Simulation summary

Task: estimate the DFT-PBEsol result for AlGaY [P-6m2].
Answer: phonon-limited electrical resistivity at room temperature in the lowest-resistivity direction 25.76 μΩ-cm, electrical resistivity anisotropy ratio (max/min) 1.00 and line resistivity at 8 nm linewidth and 300 K (square cross-section) 34.6 μΩ-cm

Task: estimate the DFT-PBEsol result for Pt4Zn3Ge5 [P-43m].
Answer: phonon-limited electrical resistivity at room temperature in the lowest-resistivity direction 28.87 μΩ-cm, electrical resistivity anisotropy ratio (max/min) 1.00, resistivity due to phonon scattering at 77 K, calculated with Ziman's formula 6.04 μΩ-cm, relative temperature coefficient of the electron-phonon resistivity, d(ln ρ)/dT, at room temperature 0.345 % per K, electron momentum relaxation time at room temperature (Drude model) 5.8 fs and PBEsol plasma energy 5.43 eV

Q: What does DFT-PBEsol give for Ni2PtGa3 [Cmmm]?
A: The phonon-limited electrical resistivity at room temperature in the lowest-resistivity direction is 3.31 μΩ-cm, the electrical resistivity anisotropy ratio (max/min) is 10.07 and the line resistivity at 8 nm linewidth and 300 K (square cross-section) is 7.2 μΩ-cm.

Q: What does DFT-PBEsol give for MoS2Se2Ta [P-6m2]?
A: The phonon-limited electrical resistivity at room temperature in the lowest-resistivity direction is 136.06 μΩ-cm, the electrical resistivity anisotropy ratio (max/min) is 3.25 and the line resistivity at 8 nm linewidth and 300 K (square cross-section) is 159.5 μΩ-cm.

Task: estimate the DFT (r2SCAN) result for AsSSb2Th2 [P4mm].
Answer: phonon-limited electrical resistivity at room temperature in the lowest-resistivity direction 10.45 μΩ-cm, electrical resistivity anisotropy ratio (max/min) 53.04, Ziman resistivity ρe-ph at T = 77 K (r²SCAN) 2.82 μΩ-cm, r2SCAN relative temperature coefficient of the electron-phonon resistivity, d(ln ρ)/dT, at room temperature 0.352 % per K, Drude momentum relaxation time at room temperature calculated with r²SCAN 13.3 fs and intraband plasma energy at the r2SCAN level 4.86 eV

Task: estimate the DFT-PBEsol result for Fe2RuSi [F-43m].
Answer: phonon-limited electrical resistivity at room temperature in the lowest-resistivity direction 34.43 μΩ-cm, mean spin polarisation of the phonon-limited current 18 %, magnitude of the mean phonon-limited current spin polarization 18 % and maximum spin polarization of the phonon-limited current over all directions 18 %

Task: estimate the DFT (r2SCAN) result for Ag2BaGeSi [I4mm].
Answer: phonon-limited electrical resistivity at room temperature in the lowest-resistivity direction 12.78 μΩ-cm, electrical resistivity anisotropy ratio (max/min) 1.71, Ziman resistivity ρe-ph at T = 77 K (r²SCAN) 3.11 μΩ-cm, r2SCAN relative temperature coefficient of the electron-phonon resistivity, d(ln ρ)/dT, at room temperature 0.358 % per K, Drude momentum relaxation time at room temperature calculated with r²SCAN 10.6 fs and intraband plasma energy at the r2SCAN level 5.10 eV

Q: What does DFT (r2SCAN) give for AuBaBiLiP [P4/nmm]?
A: The phonon-limited electrical resistivity at room temperature in the lowest-resistivity direction is 27.04 μΩ-cm, the electrical resistivity anisotropy ratio (max/min) is 33.45, the Ziman resistivity ρe-ph at T = 77 K (r²SCAN) is 9.25 μΩ-cm, the r2SCAN relative temperature coefficient of the electron-phonon resistivity, d(ln ρ)/dT, at room temperature is 0.34 % per K, the Drude momentum relaxation time at room temperature calculated with r²SCAN is 7.5 fs and the intraband plasma energy at the r2SCAN level is 4.04 eV.

Q: What does DFT-PBEsol give for L12 Ni3Si?
A: The phonon-limited electrical resistivity at room temperature in the lowest-resistivity direction is 36.41 μΩ-cm, the electrical resistivity anisotropy ratio (max/min) is 1.00, the resistivity due to phonon scattering at 77 K, calculated with Ziman's formula is 5.11 μΩ-cm, the relative temperature coefficient of the electron-phonon resistivity, d(ln ρ)/dT, at room temperature is 0.37 % per K, the electron momentum relaxation time at room temperature (Drude model) is 40.5 fs and the PBEsol plasma energy is 1.82 eV.

Task: estimate the DFT-PBEsol result for β-HPd.
Answer: phonon-limited electrical resistivity at room temperature in the lowest-resistivity direction 46.28 μΩ-cm, electrical resistivity anisotropy ratio (max/min) 1.00, resistivity due to phonon scattering at 77 K, calculated with Ziman's formula 5.09 μΩ-cm, relative temperature coefficient of the electron-phonon resistivity, d(ln ρ)/dT, at room temperature 0.40 % per K, electron momentum relaxation time at room temperature (Drude model) 2.3 fs and PBEsol plasma energy 6.72 eV

Q: What does DFT-PBEsol give for Be2P3Zn2 [I-4m2]?
A: The phonon-limited electrical resistivity at room temperature in the lowest-resistivity direction is 39.75 μΩ-cm, the electrical resistivity anisotropy ratio (max/min) is 2.09, the resistivity due to phonon scattering at 77 K, calculated with Ziman's formula is 9.23 μΩ-cm, the relative temperature coefficient of the electron-phonon resistivity, d(ln ρ)/dT, at room temperature is 0.37 % per K, the electron momentum relaxation time at room temperature (Drude model) is 8.8 fs and the PBEsol plasma energy is 3.40 eV.

Task: estimate the DFT-PBEsol result for Al3Ir4Mg [Im-3m].
Answer: phonon-limited electrical resistivity at room temperature in the lowest-resistivity direction 1.66 μΩ-cm, electrical resistivity anisotropy ratio (max/min) 1.00, resistivity due to phonon scattering at 77 K, calculated with Ziman's formula 0.23 μΩ-cm, relative temperature coefficient of the electron-phonon resistivity, d(ln ρ)/dT, at room temperature 0.39 % per K, electron momentum relaxation time at room temperature (Drude model) 84.0 fs and PBEsol plasma energy 5.91 eV

Q: What does DFT (r2SCAN) give for Al6TiW [P4/mmm]?
A: The phonon-limited electrical resistivity at room temperature in the lowest-resistivity direction is 37.65 μΩ-cm.

Q: What does DFT-PBEsol give for Cu2NaP2 [I4/mmm]?
A: The phonon-limited electrical resistivity at room temperature in the lowest-resistivity direction is 8.27 μΩ-cm, the electrical resistivity anisotropy ratio (max/min) is 1.39 and the line resistivity at 8 nm linewidth and 300 K (square cross-section) is 25.8 μΩ-cm.

Q: What does DFT (r2SCAN) give for LiPt2Cu [P2/m]?
A: The phonon-limited electrical resistivity at room temperature in the lowest-resistivity direction is 3.51 μΩ-cm.

Task: estimate the DFT-PBEsol result for N3ScTi2 [I4/mmm].
Answer: phonon-limited electrical resistivity at room temperature in the lowest-resistivity direction 20.59 μΩ-cm, electrical resistivity anisotropy ratio (max/min) 1.11, resistivity due to phonon scattering at 77 K, calculated with Ziman's formula 1.67 μΩ-cm, relative temperature coefficient of the electron-phonon resistivity, d(ln ρ)/dT, at room temperature 0.44 % per K, electron momentum relaxation time at room temperature (Drude model) 6.2 fs and PBEsol plasma energy 5.98 eV